r2SCAN+rVV10//rev-vdW-DF2 run on SiClCH3* → SiCH3* + Cl* on the Si-terminated C54-TiSi2(111) surface (remark: the same calculation in rev-vdW-DF2 missed its lab check) finished: Ea from the adsorbed reactant = 0.54 eV
r2SCAN+rVV10//rev-vdW-DF2 run on HCO* decomposition into CO* and H* on rhodium (111) precovered with 6.0 CO nm⁻², supercell area of 1.01 nm² (remark: the same calculation in rev-vdW-DF2 missed its lab check on clean surfaces' barriers; the slab's lower magnetic state isn't used) finished: Ea from the adsorbed reactant = 0.46 eV, activation barrier for the back reaction starting from separately adsorbed products = 1.39 eV, ΔEa,app (covered − clean), with gas-phase reference states = 0.15 eV
r2SCAN+rVV10//rev-vdW-DF2 run on the reaction CpH* → (Cp)* + H* on Si-terminated tetragonal MoSi2(112) (remark: the same calculation in rev-vdW-DF2 missed its lab check) finished: Ea from the adsorbed reactant = 1.25 eV, saddle-point energy with respect to the gaseous reactant = -0.72 eV
RPBE//rev-vdW-DF2 run on the reaction RuH(PF2)2(PF3)* → RuH(PF2)(PF3)* + PF2* on Ru(0001) (remark: an earlier saddle may be higher) finished: Ea from the adsorbed reactant = 0.69 eV
optB88-vdW//rev-vdW-DF2 run on the reaction SiF3CH3* → CH3* + SiF3* on Si-terminated MnP-type RhSi(011) (axes b < a < c) (remark: the same calculation in rev-vdW-DF2 missed its lab check) finished: Ea from the adsorbed reactant = 1.61 eV, saddle-point energy with respect to the gaseous reactant = 1.20 eV
r2SCAN+rVV10//rev-vdW-DF2 run on dissociation of adsorbed CH3C(O)CC(CH2)O into adsorbed CH3C(O)CC(CH)O and H on Mo(110) (remark: the same calculation in rev-vdW-DF2 missed its lab check) finished: Ea from the adsorbed reactant = 0.84 eV
r2SCAN+rVV10//rev-vdW-DF2 run on dissociation of adsorbed AlCl into adsorbed Al and Cl on Ir(111) (remark: the same calculation in rev-vdW-DF2 missed its lab check) finished: Ea from the adsorbed reactant = 1.35 eV, saddle-point energy with respect to the gaseous reactant = -2.84 eV
rev-vdW-DF2 run on the reaction Al(C2H5)Cl* → AlCl* + C2H5* on Al/Ni-terminated NiAl(110) (remark: this method missed its lab check) finished: Ea from the adsorbed reactant = 0.71 eV
RPBE//rev-vdW-DF2 run on SiH2Cl2* dissociation to SiHCl2* + H* on Si-terminated PtSi(011) (cell axes ordered b < a < c) (remark: the reactant is unbound in this method, so this means little) finished: Ea from the adsorbed reactant = 0.34 eV
rev-vdW-DF2 run on C2(ads) → 2 C(ads) on CoSi2(110) (Co/Si termination) (remark: this method missed its lab check; the surface itself rearranges) finished: Ea from the adsorbed reactant = 1.59 eV
optB88-vdW//rev-vdW-DF2 run on SiHCl* → SiH* + Cl* on the Si-terminated Mo3Si(110) surface (remark: the same calculation in rev-vdW-DF2 missed its lab check) finished: Ea from the adsorbed reactant = 0.38 eV
r2SCAN+rVV10//rev-vdW-DF2 run on the reaction Nb(CO)* → Nb* + CO* on Si-terminated NbSi2(10-12) (remark: the same calculation in rev-vdW-DF2 missed its lab check; the surface itself rearranges) finished: Ea from the adsorbed reactant = 0.90 eV
rev-vdW-DF2 run on surface reaction cyclo[C(CCH3)CCHCHCH](ads) → cyclo[C(CCH3)CCCHCH](ads) + H(ads) on NiSi(111) with mixed Ni/Si termination (remark: this method missed its lab check) finished: Ea from the adsorbed reactant = 0.77 eV
RPBE//rev-vdW-DF2 run on surface step Al(Me-amd)(CH3)2(ads) → Al(Me-amd)(CH3)(ads) + CH3(ads) on the Al/Sc termination of Al3Sc(111), Me-amd: N,N'-dimethylacetamidinate (remark: the reactant is unbound in this method, so this means little) finished: Ea from the adsorbed reactant = 0.52 eV
r2SCAN+rVV10//rev-vdW-DF2 run on reaction Co(CH3C(O)CHC(CH2)O)(acac)2* → Co(acac)2* + CH3C(O)CHC(CH2)O* on Co/Si-terminated CoSi(100), acac: acetylacetonate (remark: the same calculation in rev-vdW-DF2 missed its lab check; the energy of spin polarization is rev-vdW-DF2's; may be too high, as its change with spin is borrowed; the barrier may be too low, as DFT didn't follow the whole path; the barrier may be far too high, as the path may not begin at the reactant's lowest pose; the slab's lower magnetic state isn't used) finished: Ea from the adsorbed reactant = 1.07 eV
r2SCAN+rVV10//rev-vdW-DF2 run on surface reaction CH3C(ads) → CH3(ads) + C(ads) on Mo/N-terminated β-Mo2N(001) (remark: the same calculation in rev-vdW-DF2 missed its lab check) finished: Ea from the adsorbed reactant = 0.83 eV